CuNbO3 (C2/m, monoclinic) / DFT (PBEsol) (remark: doubtful) / vt (polycrystal) 2.120 km s⁻¹ / Debye characteristic temperature from elastic data 293.8 K
Pb3HgTe4 (P1), P1 order with 46% unlike pairs / GFN1-xTB (tight binding) (remark: doubtful) / vt (polycrystal) 2.159 km s⁻¹ / Debye characteristic temperature from elastic data 231.9 K
NaLi2AcP2 (P-3m1) / DFT (PBEsol) / vt (polycrystal) 3.044 km s⁻¹ / Debye characteristic temperature from elastic data 369.5 K
YLu3Cu4C4 (Cmmm, orthorhombic) / SevenNet-l3i5 (machine-learned potential) / vt (polycrystal) 2.471 km s⁻¹ / Debye characteristic temperature from elastic data 331.0 K
InAlPSb (P3m1, trigonal) / DFT (r2SCAN) / vt (polycrystal) 2.696 km s⁻¹ / Debye characteristic temperature from elastic data 296.1 K
Ti3Si (Pm-3n, cubic) / DFT (PBEsol) (remark: doubtful) / vt (polycrystal) 3.680 km s⁻¹ / Debye characteristic temperature from elastic data 495.5 K
Zr2SeS (Ama2, orthorhombic) / PET-OMat-S (machine-learned potential) / vt (polycrystal) 1.963 km s⁻¹ / Debye characteristic temperature from elastic data 243.1 K
ScMo2AlIn3 (Cmmm), Cmmm order with 50% unlike pairs / PET-OMat-S (machine-learned potential) / vt (polycrystal) 2.888 km s⁻¹ / Debye characteristic temperature from elastic data 355.8 K
Cu2HgSiS2Se2 (Fmm2, orthorhombic) / DFT (r2SCAN) / vt (polycrystal) 2.165 km s⁻¹ / Debye characteristic temperature from elastic data 262.7 K
CaSbO3 (C2/m, monoclinic) / DFT (r2SCAN) / vt (polycrystal) 3.099 km s⁻¹ / Debye characteristic temperature from elastic data 435.0 K
BaZn2Si (Cmcm, orthorhombic) / hybrid DFT (HSE06) / vt (polycrystal) 2.410 km s⁻¹ / Debye characteristic temperature from elastic data 278.4 K
Mg2AgGaSeO3 (Cm, monoclinic) / DFT (r2SCAN) / vt (polycrystal) 2.334 km s⁻¹ / Debye characteristic temperature from elastic data 318.1 K
SnSi4C5 (P3m1) / DFT (r2SCAN) / vt (polycrystal) 6.210 km s⁻¹ / Debye characteristic temperature from elastic data 904.7 K
Ce2Rh3Al (R-3m), on the lattice of La2Rh3Al / DFT (PBEsol) / vt (polycrystal) 1.988 km s⁻¹ / Debye characteristic temperature from elastic data 251.1 K
CoRh4Ni2Cu (P4mm), on the lattice of CoPt4Ni2Cu / DFT (PBEsol) / vt (polycrystal) 2.838 km s⁻¹ / Debye characteristic temperature from elastic data 401.1 K
Rb3NaAg2Bi2 (Pm, monoclinic) / DFT (PBEsol) / vt (polycrystal) 1.115 km s⁻¹ / Debye characteristic temperature from elastic data 113.0 K
CaPO3 (R-3, rhombohedral) / DFT (PBEsol) / vt (polycrystal) 3.541 km s⁻¹ / Debye characteristic temperature from elastic data 548.7 K
Al5Ga3P4As4 (Cm) / DFT (r2SCAN) / vt (polycrystal) 3.595 km s⁻¹ / Debye characteristic temperature from elastic data 422.6 K
InBPSb (P3m1, trigonal) / DFT (r2SCAN) / vt (polycrystal) 3.080 km s⁻¹ / Debye characteristic temperature from elastic data 363.4 K
CaMnF6 (P312, trigonal) / DFT (PBEsol) / vt (polycrystal) 2.420 km s⁻¹ / Debye characteristic temperature from elastic data 337.7 K
FeIr4Al3 (P4/mmm, tetragonal) / DFT (PBEsol) / vt (polycrystal) 2.873 km s⁻¹ / Debye characteristic temperature from elastic data 403.0 K
ErNiGa5 (P4/mmm, tetragonal), on the lattice of ScNiGa5 / DFT (r2SCAN) / vt (polycrystal) 2.607 km s⁻¹ / Debye characteristic temperature from elastic data 343.6 K
Hf6NO (P-3) / MACE-MPA-0 (machine-learned potential) / vt (polycrystal) 2.242 km s⁻¹ / Debye characteristic temperature from elastic data 289.4 K
Fe2CoPt2Ni (P4mm, tetragonal) / DFT (PBEsol) / vt (polycrystal) 2.834 km s⁻¹ / Debye characteristic temperature from elastic data 406.0 K